Calculated properties

trigonal RhSi4 (rhodium silicide) (P3121); r2SCAN; rhodium 4d density of states at the Fermi energy per eV per rhodium atom: 0.16; silicon 3p density of states at the Fermi energy per eV per silicon atom: 0.25
orthorhombic intermetallic Pd8Zn2In (Immm); r2SCAN; palladium 4d density of states at the Fermi energy per eV per palladium atom: 0.39; zinc 3d density of states at the Fermi energy per eV per zinc atom: 0.008; indium 5s density of states at the Fermi energy per eV per indium atom: 0.087; indium 5p density of states at the Fermi energy per eV per indium atom: 0.30
NiPd3Ga4 (R3); r2SCAN; nickel 3d density of states at the Fermi energy per eV per nickel atom: 0.49; palladium 4d density of states at the Fermi energy per eV per palladium atom: 0.16; gallium 4s density of states at the Fermi energy per eV per gallium atom: 0.063; gallium 4p density of states at the Fermi energy per eV per gallium atom: 0.22
LaPd10Pt2 (Fmmm); r2SCAN; lanthanum 5d density of states at the Fermi energy per eV per lanthanum atom: 0.21; lanthanum 4f density of states at the Fermi energy per eV per lanthanum atom: 0.016; palladium 4d density of states at the Fermi energy per eV per palladium atom: 1.06; platinum 5d density of states at the Fermi energy per eV per platinum atom: 1.40
monoclinic K2NbI8 (potassium niobium iodide) (C2/m); r2SCAN+rVV10; niobium 4d density of states at the Fermi energy per eV per niobium atom: 1.21; iodine 5p density of states at the Fermi energy per eV per iodine atom: 0.096
CaMg5Ni2 (Immm); r2SCAN; calcium 3d density of states at the Fermi energy per eV per calcium atom: 0.61; nickel 3d density of states at the Fermi energy per eV per nickel atom: 0.54
tetragonal intermetallic LaMg4Sn2 (P42/mnm); r2SCAN; lanthanum 5d density of states at the Fermi energy per eV per lanthanum atom: 0.80; lanthanum 4f density of states at the Fermi energy per eV per lanthanum atom: 0.094; tin 5s density of states at the Fermi energy per eV per tin atom: 0.021; tin 5p density of states at the Fermi energy per eV per tin atom: 0.16
hexagonal intermetallic BaAgBi (P-6m2); r2SCAN+rVV10; barium 5d density of states at the Fermi energy per eV per barium atom: 0.010; silver 4d density of states at the Fermi energy per eV per silver atom: 0.007; bismuth 6s density of states at the Fermi energy per eV per bismuth atom: 0.004; bismuth 6p density of states at the Fermi energy per eV per bismuth atom: 0.042
monoclinic RbRa4O5 (rubidium radium oxide) (C2/m); r2SCAN; radium 6d density of states at the Fermi energy per eV per radium atom: 0.038; oxygen 2p density of states at the Fermi energy per eV per oxygen atom: 0.64
orthorhombic intermetallic Ca8InAl2 (Immm); r2SCAN; calcium 3d density of states at the Fermi energy per eV per calcium atom: 0.34; indium 5s density of states at the Fermi energy per eV per indium atom: 0.004; indium 5p density of states at the Fermi energy per eV per indium atom: 0.21; aluminum 3p density of states at the Fermi energy per eV per aluminum atom: 0.15
ZrCrSi2 (Pbam); r2SCAN; zirconium 4d density of states at the Fermi energy per eV per zirconium atom: 0.55; chromium 3d density of states at the Fermi energy per eV per chromium atom: 0.80; silicon 3p density of states at the Fermi energy per eV per silicon atom: 0.12
Rb3Np3SnSe8 (P2/m); r2SCAN+rVV10; neptunium 6d density of states at the Fermi energy per eV per neptunium atom: 0.075; neptunium 5f density of states at the Fermi energy per eV per neptunium atom: 0.52; tin 5s density of states at the Fermi energy per eV per tin atom: 0.16; tin 5p density of states at the Fermi energy per eV per tin atom: 0.014; selenium 4p density of states at the Fermi energy per eV per selenium atom: 0.11